Q: What does r2SCAN with HSE06 band edges give for Al-site W (W_Al) in ordered In0.125Al0.875N (Cm) (at the 4b lattice site of an ordered alloy, with 4 nitrogen neighbours averaging 1.90 Å from the site, tungsten at a chemical potential of -1.09 eV and aluminum at -3.06 eV, taking the pure elements as zero) (remark: the defect may not keep this charge in a larger cell; not checked against measurements)?
A: The charge-state -2 formation energy (EF at the VB maximum) is 13.44 eV.

Q: What does r2SCAN with HSE06 band edges + a hydrogenic model with r2SCAN's band mass give for Al-site Be (Be_Al) in CuAu-ordered Ga0.5Al0.5As (atomically ordered alloy, growth limit most favourable to defect formation, beryllium and aluminum chemical potentials of -0.1 and -0.94 eV, respectively, measured from the elements) (remark: not checked against measurements)?
A: The charge-state 0 formation energy (EF at the VB maximum) is 0.76 eV.

Task: estimate the r2SCAN+rVV10 with HSE06 band edges result for Se-site S (S_Se) in alpha-germanium selenide (under the most favourable growth conditions for the dopant, Δμ_S = -0.6 eV and Δμ_Se = -0.45 eV relative to the elemental phases) (remark: not checked against measurements).
Answer: charge-state 0 formation energy (EF at the VB maximum) 0.05 eV and formation energy ΔEf with the Fermi level at the center of the bandgap 0.05 eV

Task: estimate the r2SCAN+rVV10 with HSE06 band edges result for S-site As (As_S) in molybdenite (molybdenum disulfide) (P6_3/mmc) (under the most favourable growth conditions for the dopant, Δμ_As = -0.19 eV and Δμ_S = -1.23 eV relative to the elemental phases) (remark: not checked against measurements).
Answer: charge-state -1 formation energy (EF at the VB maximum) 1.09 eV and formation energy ΔEf with the Fermi level at the center of the bandgap 0.35 eV

Task: estimate the r2SCAN with HSE06 band edges + a polaron self-interaction correction result for Al-site Ca (Ca_Al) in AlAs (aluminum arsenide) (under the most favourable growth conditions for the dopant, Δμ_Ca = -2.56 eV and Δμ_Al = -1.21 eV relative to the elemental phases) (remark: not checked against measurements).
Answer: charge-state 0 formation energy (EF at the VB maximum) 2.32 eV

Q: What does r2SCAN with HSE06 band edges give for interstitial N in monoclinic ZrO2 (P21/c) (in the growth that favours it most, with chemical potentials relative to the elements of -1.03 eV for N) (remark: a lower state may be missing; the guest may have taken a host atom's site; not checked against measurements)?
A: The charge-state -3 formation energy (EF at the VB maximum) is 15.20 eV.

Task: estimate the HSE06 result for Ag on Ti's site in rutile TiO2 (P42/mnm) (with the pure elements as reservoirs) (remark: a hybrid suits this metal reservoir poorly; not checked against measurements).
Answer: charge-state -3 formation energy (EF at the VB maximum) 16.05 eV

Q: What does r2SCAN with HSE06 band edges give for La-site Rh (Rh_La) in A-lanthanum oxide (under the most favourable growth conditions for the dopant, Δμ_Rh = 0 eV and Δμ_La = -6.43 eV relative to the elemental phases) (remark: not checked against measurements)?
A: The charge-state -1 formation energy (EF at the VB maximum) is 4.42 eV, the charge-state -2 formation energy (EF at the VB maximum) is 7.33 eV, the charge-state -3 formation energy (EF at the VB maximum) is 11.57 eV, the charge-state -4 formation energy (EF at the VB maximum) is 15.60 eV and the formation energy ΔEf with the Fermi level at the center of the bandgap is 1.78 eV.

Q: What does r2SCAN with HSE06 band edges give for B on N's site in Si2CN4 (Aea2) (on the 8b site with 1 C neighbours at a mean 1.21 Å, with chemical potentials relative to the elements of -2.75 eV for B and 0 eV for N) (remark: the host itself is unstable; the chemical potentials are unsure; not converged with the cell's size; not checked against measurements)?
A: The charge-state +2 formation energy (EF at the VB maximum) is 2.47 eV, the charge-state +1 formation energy (EF at the VB maximum) is 3.71 eV, the charge-state 0 formation energy (EF at the VB maximum) is 6.61 eV, the charge-state -1 formation energy (EF at the VB maximum) is 10.30 eV, the charge-state -2 formation energy (EF at the VB maximum) is 15.21 eV and the formation energy ΔEf with the Fermi level at the center of the bandgap is 6.59 eV.

Task: estimate the r2SCAN with HSE06 band edges result for the Ta interstitial (Ta_i) in ordered Hf0.5Zr0.5O2 (Cmmm) (under the most favourable growth conditions for the dopant, Δμ_Ta = 0 eV relative to the elemental phase) (remark: a lower state may be missing; not checked against measurements).
Answer: charge-state +3 formation energy (EF at the VB maximum) -7.66 eV, charge-state +2 formation energy (EF at the VB maximum) -3.68 eV, charge-state +1 formation energy (EF at the VB maximum) 0.32 eV, charge-state 0 formation energy (EF at the VB maximum) 4.49 eV, charge-state -1 formation energy (EF at the VB maximum) 8.93 eV and charge-state -2 formation energy (EF at the VB maximum) 13.80 eV

Task: estimate the r2SCAN with HSE06 band edges result for the B interstitial (B_i) in β-silicon nitride (under the most favourable growth conditions for the dopant, Δμ_B = -0.51 eV relative to the elemental phase) (remark: a lower state may be missing; the guest may have taken a host atom's site; not checked against measurements).
Answer: charge-state +1 formation energy (EF at the VB maximum) 2.96 eV, charge-state 0 formation energy (EF at the VB maximum) 6.41 eV and formation energy ΔEf with the Fermi level at the center of the bandgap 5.84 eV

Q: What does HSE06 give for N-site B (B_N) in anosovite-type tantalum(V) nitride (at the 4c position, 4 × Ta at ⟨d⟩ = 2.14 Å, Δμ = 0 for every species exchanged, relative to its elemental phase) (remark: a lower state may be missing; not checked against measurements)?
A: The charge-state 0 formation energy (EF at the VB maximum) is 3.60 eV.

Q: What does r2SCAN with HSE06 band edges give for C-site Br (Br_C) in β-silicon carbide (under the most favourable growth conditions for the dopant, Δμ_Br = -1.15 eV and Δμ_C = -0.59 eV relative to the elemental phases) (remark: not converged with the cell's size; not checked against measurements)?
A: The charge-state +2 formation energy (EF at the VB maximum) is 3.55 eV and the charge-state +1 formation energy (EF at the VB maximum) is 5.33 eV.

Task: estimate the r2SCAN+rVV10 with HSE06 band edges result for Al-site Ti (Ti_Al) in AlSb (aluminum antimonide) (under the most favourable growth conditions for the dopant, Δμ_Ti = -0.98 eV and Δμ_Al = -0.28 eV relative to the elemental phases) (remark: not checked against measurements).
Answer: charge-state +1 formation energy (EF at the VB maximum) 1.18 eV, charge-state 0 formation energy (EF at the VB maximum) 1.69 eV, charge-state -1 formation energy (EF at the VB maximum) 2.79 eV and formation energy ΔEf with the Fermi level at the center of the bandgap 1.69 eV

Q: What does r2SCAN with HSE06 band edges give for La on Nb's site in ferroelectric LiNbO3 (R3c) (in the growth that favours it most, with chemical potentials relative to the elements of -8.41 eV for La and -7.72 eV for Nb) (remark: not converged with the cell's size; not checked against measurements)?
A: The charge-state +3 formation energy (EF at the VB maximum) is 0.83 eV, the charge-state +2 formation energy (EF at the VB maximum) is 1.73 eV, the charge-state +1 formation energy (EF at the VB maximum) is 3.40 eV, the charge-state 0 formation energy (EF at the VB maximum) is 5.18 eV, the charge-state -1 formation energy (EF at the VB maximum) is 6.50 eV and the charge-state -2 formation energy (EF at the VB maximum) is 7.97 eV.

Task: estimate the r2SCAN with HSE06 band edges result for interstitial Zn in Pb2ZrTiO6 (R3m) (in the growth that favours it most, with chemical potentials relative to the elements of -0.79 eV for Zn) (remark: a lower state may be missing; not checked against measurements).
Answer: charge-state +2 formation energy (EF at the VB maximum) -2.41 eV, charge-state 0 formation energy (EF at the VB maximum) 4.34 eV and formation energy ΔEf with the Fermi level at the center of the bandgap 1.47 eV